Computed values

crystal & space group & system & method & remark & result & measured \\
\hline
Mg$_{3}$ZnSe$_{3}$Te & Pm & - & PET-OMat-S (machine-learned potential) & - & frequency of the lowest Γ-point optical mode (negative values denote imaginary frequencies) 46.18 cm-1 & - \\
La$_{2}$Co$_{4}$SbAs$_{3}$ & Amm2 & - & PBEsol+SOC & - & total magnetic moment per atom 0.34 μB per atom & - \\
Sn$_{2}$GeC$_{9}$ & P3m1 & - & hybrid DFT (HSE06) & - & cell volume per atom 9.6 A^3/atom & - \\
silicon carbide & P$\bar{6}$m2 & under uniaxial strain of +1% in the [11$\bar{2}$0] direction, other dimensions fixed & ωB97X & - & theoretical lowest direct bandgap 7.278 eV & unstrained SiC (3C, F-43m): smallest direct gap = 6.0 eV (298 K) \\
SrAg$_{2}$Te$_{2}$ & I4/mmm & - & DFT (PBEsol) & - & C13 34.46 GPa; C33 96.67 GPa; C44 8.73 GPa; Poisson's ratio (Voigt–Reuss–Hill average) 0.356; v$_{L}$ (polycrystal) 3.196 km s⁻¹; transverse acoustic velocity v$_{T}$ in polycrystalline form 1.510 km s⁻¹ & - \\
rock-salt PbSe & Fm-3m & -1% biaxial strain in the (110) plane & rev-vdW-DF2 & - & ΔE vs. the undeformed cell 1.882 meV/atom; mean in-plane normal stress in the tension-positive convention -0.997 GPa & - \\
GaAl$_{2}$N$_{3}$ & Immm & under an applied pressure of 2 GPa & DFT (LDA) & - & cell volume per atom 8.5 A^3/atom & - \\
barium stannate & C2/m & - & G0W0+BSE & - & binding energy of the lowest Q = 0 exciton 0.544 eV; energy of the first bright exciton 3.587 eV; real part of the complex refractive index at 589 nm with excitonic effects 1.984 & BaSnO3 (cubic perovskite, Pm-3m): refractive index = 2.2 (single crystal, at 400 nm) \\
Ag$_{2}$HgGeTe$_{4}$ & I$\bar{4}$2m & - & LAK & doubtful: it includes the strain energy of another functional's geometry & heat of formation -0.10 eV/atom & - \\
RhIn$_{2}$ & Cmc2$_{1}$ & uniaxial strain ε = -3% along [001] & DFT (PBEsol) & without LO-TO splitting & maximum zone-center phonon frequency (no LO-TO splitting) 234 cm-1 & - \\
2H-TaSe2 & P63/mmc & +2.25% shear strain between [1-100] and [0001] & rev-vdW-DF2 & without LO-TO splitting & maximum zone-center phonon frequency (no LO-TO splitting) 259 cm-1 & - \\
Gd$_{2}$Ni$_{2}$Si$_{5}$Ge & Amm2 & - & DFT (r2SCAN) & - & v$_{L}$ (polycrystal) 5.584 km s⁻¹; transverse acoustic velocity v$_{T}$ in polycrystalline form 3.175 km s⁻¹; θ$_{D}$ from the mean sound velocity 415.5 K & - \\
GeSiO$_{4}$ & P2/c & - & PET-OMAD-S (machine-learned potential) & - & Hill shear modulus 168.2 GPa; Young's modulus (Voigt–Reuss–Hill average) 417.0 GPa; Poisson's ratio (Voigt–Reuss–Hill average) 0.239; v$_{L}$ (polycrystal) 9.537 km s⁻¹; transverse acoustic velocity v$_{T}$ in polycrystalline form 5.583 km s⁻¹; θ$_{D}$ from the mean sound velocity 905.0 K & - \\
AlNb$_{2}$W$_{3}$ & P2/m & - & SG4 & - & density of states within about 0.4 eV of the Fermi energy 0.707 states/eV per atom & - \\
MgNi$_{2}$Al & P4/mmm & uniaxial strain ε = +1.5% along [110] & MACE-MPA-0 (machine-learned potential) & - & frequency of the lowest Γ-point optical mode (negative values denote imaginary frequencies) 139.8 cm-1 & - \\
Ta$_{4}$Ge$_{3}$Sn & Pm & - & PET-OMat-S (machine-learned potential) & - & frequency of the lowest Γ-point optical mode (negative values denote imaginary frequencies) -80.37 cm-1 & - \\
Ag$_{2}$ZnSiSTe$_{3}$ & Cm & - & PET-OMAD-S (machine-learned potential) & - & bulk modulus 50 GPa & - \\
Ca$_{2}$MgO$_{3}$ & P$\bar{3}$m1 & - & BEEF-vdW & - & cell volume per atom 12.7 A^3/atom & - \\
Ba$_{2}$Au$_{3}$Ge & Pmm2 & - & hybrid DFT (HSE06) & - & theoretical energy band gap 0.00 eV & - \\
tantalum pentoxide & Cmmm & +4.5% [001]/[100] shear strain & DFT (PBEsol) & - & mean electronic dielectric constant ε$_{∞}$ 5.529; n$_{avg}$ (long-wavelength limit, mean over directions) 2.351 & unstrained Ta2O5 (phase not stated): electronic permittivity = 4.8, refractive index = 2.24 (single crystal, at 514.5 nm) \\
HfZr$_{3}$Ag$_{2}$ & P4mm & - & DFT (r2SCAN) & - & heat of formation -0.11 eV/atom & - \\
BaPt$_{2}$As & I$\bar{4}$2d & uniaxial strain ε = -3% along [110] & DFT (r2SCAN) & - & cell volume per atom 27.5 A^3/atom & - \\
copper gallium diselenide & P3m1 & - & r²SCAN+SOC & - & density of states within about 0.2 eV of the Fermi energy 0.131 states/eV per atom & - \\
magnesium nitride & P6$_{3}$/mmc & -0.75% (0001) biaxial strain & DFT (PBEsol) & without LO-TO splitting & maximum zone-center phonon frequency (no LO-TO splitting) 656 cm-1 & - \\